Simulation summary

gaseous HfCl(OMe)3⁻, doublet, anion of: chlorotrimethoxohafnium by ωB97X-D3(BJ) (remark: the ion is at best metastable) → zero-point energy 3.379 eV